{"compound": "thermal ALD of Ni on Ni(111) from Ni(EtCp)2, then O3, then H2", "system": "doses: 10 Pa for 2 s then 100 Pa for 10 s then 100 Pa for 10 s, with 5 s purges", "method": "a mean-field microkinetic model on rev-vdW-DF2 (worse than guessing on published processes)", "remark": "this model missed its lab check; may miss an oxide, with no Hubbard U; the model has no sink for the precursor's carbon, so any that stays limits growth; self-limited growth", "net growth per cycle (GPC) of Ni at 200 °C [atoms/nm²]": 1.8, "net growth per cycle (GPC) of Ni at 300 °C [atoms/nm²]": 1.8, "net growth per cycle (GPC) of Ni at 400 °C [atoms/nm²]": 1.8}